Simulation summary

- La2MgIr4Sn3 (P-4m2): r2SCAN imaginary part of the interband dielectric function at 0.5 eV 39, imaginary part of the interband dielectric function at 0.75 eV 33, imaginary part of the interband dielectric function at 1 eV 28, imaginary part of the interband dielectric function at 1.25 eV 21, imaginary part of the interband dielectric function at 1.5 eV 19, imaginary part of the interband dielectric function at 2 eV 20
- Cu3Fe (P4/mmm): r2SCAN imaginary part of the interband dielectric function at 0.5 eV 152, imaginary part of the interband dielectric function at 0.75 eV 79, imaginary part of the interband dielectric function at 1 eV 37, imaginary part of the interband dielectric function at 1.25 eV 23, imaginary part of the interband dielectric function at 1.5 eV 18, imaginary part of the interband dielectric function at 2 eV 17
- Mg8RhGa2 (C2/m): r2SCAN imaginary part of the interband dielectric function at 3 eV 12, imaginary part of the interband dielectric function at 5 eV 2.7
- PdCaBN (P4/nmm): r2SCAN imaginary part of the interband dielectric function at 0.5 eV 65, imaginary part of the interband dielectric function at 0.75 eV 11, imaginary part of the interband dielectric function at 1 eV 2.9, imaginary part of the interband dielectric function at 1.25 eV 2.5, imaginary part of the interband dielectric function at 1.5 eV 5.0, imaginary part of the interband dielectric function at 2 eV 5.3
- tetragonal Pt2LaGe2: r2SCAN imaginary part of the interband dielectric function at 3 eV 8.1, imaginary part of the interband dielectric function at 5 eV 8.5
- SnInZn2Pd4 (P4/mmm): r2SCAN imaginary part of the interband dielectric function at 0.5 eV 29, imaginary part of the interband dielectric function at 0.75 eV 7.2, imaginary part of the interband dielectric function at 1 eV 3.1, imaginary part of the interband dielectric function at 1.25 eV 1.8, imaginary part of the interband dielectric function at 1.5 eV 1.3, imaginary part of the interband dielectric function at 2 eV 2.6
- AlPt2MgLi4 (P-4m2): r2SCAN imaginary part of the interband dielectric function at 3 eV 6.0, imaginary part of the interband dielectric function at 5 eV 4.9
- Zn16Cu7Zr6 (Fm-3m): r2SCAN imaginary part of the interband dielectric function at 0.5 eV 87, imaginary part of the interband dielectric function at 0.75 eV 54, imaginary part of the interband dielectric function at 1 eV 54, imaginary part of the interband dielectric function at 1.25 eV 43, imaginary part of the interband dielectric function at 1.5 eV 28, imaginary part of the interband dielectric function at 2 eV 20
- Y8SiAs3Te4 (R-3m): r2SCAN+rVV10 imaginary part of the interband dielectric function at 3 eV 8.1, imaginary part of the interband dielectric function at 5 eV 10
- Ag4CuPd5 (P4/mmm): r2SCAN imaginary part of the interband dielectric function at 3 eV 10, imaginary part of the interband dielectric function at 5 eV 4.7
- NiSr2Ge (R3m): r2SCAN+rVV10 imaginary part of the interband dielectric function at 3 eV 3.9, imaginary part of the interband dielectric function at 5 eV 3.5
- Al3RuMg2 (P6_3/mmc): r2SCAN imaginary part of the interband dielectric function at 3 eV 16, imaginary part of the interband dielectric function at 5 eV 8.0